Compound, Space group, Case, Theory, "Transverse strain (along [010], at 1% tensile strain) [%]", "Transverse strain (along [010], at 2.5% tensile strain) [%]"
CuPd, "Pm3̄m, cubic", under [100] uniaxial tensile stress, DFT-r2SCAN, -0.4, -1.1